Computed values

Pb2TiSnO6 in P4/mmm, at 15 GPa by MACE-MPA-0 (machine-learned potential) -> volume 12.3 Å³/atom
HfTiW4 in #216 by GGA-PBEsol (remark: doubtful: it includes the strain energy of another functional's geometry) -> formation energy -0.04 eV/atom
AlTaO4 in #115 by GGA-PBEsol -> lattice constant a 3.386 Å, lattice constant c 5.108 Å, density 7.710 g/cm³, mean distance to the nearest neighbour 1.910 Å, shortest distance from O to its first shell of neighbours 1.910 Å, longest distance from O to its first shell of neighbours 1.910 Å; vs lab value: AlTaO4 (alumotantite, Pbcn): density 7.47 g/cm³
Y2Lu5GaN8 in P4/mmm by GGA-PBEsol -> density 9.835 g/cm³, mean distance to the nearest neighbour 2.300 Å, lattice constant a 4.724 Å, lattice constant c 9.341 Å, mean distance from the Lu site to its 6 nearest neighbours 2.352 Å
AlCu in #166 by GGA-PBEsol -> density 5.643 g/cm³, mean distance to the nearest neighbour 2.582 Å, lattice constant a 2.748 Å, lattice constant c 12.22 Å, mean distance from the Al site to its 12 nearest neighbours 2.665 Å; vs lab value: AlCu (η, C2/m): density 5.31 g/cm³
Ba2InTaO6 in #123 by PBE0+D3(BJ)-ATM -> calculated band gap 2.63 eV
Hf2SnGeO8 in #65, +1% (001) biaxial strain by GGA-PBEsol -> hole mass (harmonic mean over directions) 1.764 m_e, energy relative to the unstrained cell 2.364 meV/atom, mean in-plane stress, positive in tension 3.564 GPa
B1 RbCl by GGA-PBEsol -> density 2.877 g/cm³, mean distance to the nearest neighbour 3.268 Å, lattice constant a 6.535 Å, mean distance from the Rb site to its 6 nearest neighbours 3.268 Å; vs lab value: density 2.8 g/cm³ (cubic, given as specific gravity), a = 6.58 Å (rock-salt, 298 K)